First-principles data

Formula; Space group; System; Method; Remark; Defect formation energy [eV]
MgCdSn2O6; R3; neutral v(Sn) defect (site 2 of 2), 40-atom cell, from the pure elements; r2SCAN; doubtful: it includes the strain energy of another functional's geometry; 11.57